Crystal  Space group  System  observed  Functional  Enthalpy of formation [eV per atom]
ScSi  I41/amd  -  -  r²SCAN  -0.84
Ca6SnSbO2  Fm-3m, cubic  -  -  r²SCAN  -1.82
LaThTe6  Amm2, orthorhombic  -  -  vdW-DF3-opt2  -1.05
Y2Ti5N8  P-1, triclinic  -  -  r²SCAN  -1.74
CsSc4Ru2Te2  P4/mmm, tetragonal  -  -  GGA-PBE  -0.88
ThB2  P6/mmm  -  -  GGA-PBE  -0.46
GaZrS  P4/nmm  -  -  r2SCAN+rVV10  -1.27
Sr3H2(BH4)2F2  P21/c, monoclinic  -  -  r²SCAN  -1.14
Na2CaCl4  Pbam, orthorhombic  -  -  GGA-PBEsol  -2.11
cubic lutetium dihydride  -  no spin  LuH2 (Fm-3m): formation enthalpy = -208 kJ/mol  r²SCAN  -0.76
Cd3S2F2  P42/nmc  -  -  r2SCAN+rVV10  -1.50
FeAlB  Cmcm, orthorhombic  -  -  r²SCAN  -0.18
Li2La3Rh7  R-3m, rhombohedral  -  -  r²SCAN  -0.54
Cs2LiIr3Ga4  I4/mmm, tetragonal  -  -  GGA-PBE  -0.20
NdCuSi  P63/mmc  -  -  r²SCAN  -0.68
Ra2PdAg  Fm-3m, cubic  -  -  r2SCAN+rVV10  -0.25
LaCuI4  I41/a, tetragonal  -  -  r²SCAN  -1.20
Al2TeO6  P-31m, trigonal  -  -  r2SCAN+rVV10  -2.37
CaCu2Be3  P6/mmm, hexagonal  -  -  GGA-PBEsol  -0.01
Cd2SCl2  I-42d, tetragonal  -  -  r²SCAN  -1.12
CuW3S4  P-1, triclinic  no spin  -  r²SCAN  -0.50
LaLuTe3  Cmcm, orthorhombic  -  -  GGA-PBE  -1.46
Cu2MgGeTe4  I-4, tetragonal  -  -  r2SCAN+rVV10  -0.30
SrPbSnF6  P4/nmm, tetragonal  -  -  r2SCAN+rVV10  -3.11
NiGe2Te2Se2  R-3m  -  -  r²SCAN  -0.20
Os2Ir2Pt  R-3m, rhombohedral  -  -  GGA-PBEsol  0.09
NdVO4  I41/amd  -  -  r²SCAN  -3.25
dihydroxyaluminum sodium carbonate  Imma, orthorhombic  -  formation enthalpy = -1964 kJ/mol (dawsonite, 298.15 K)  r²SCAN  -1.97
Ruddlesden-Popper Rb3Cd2Cl7  -  -  -  r2SCAN+rVV10  -1.90
CeThN2BrCl  P4mm, tetragonal  -  -  r²SCAN  -2.18
Pt2GaB  Amm2, orthorhombic  -  -  GGA-PBE  -0.20
BaPd(BO3)2  R-3, rhombohedral  -  -  r2SCAN+rVV10  -2.18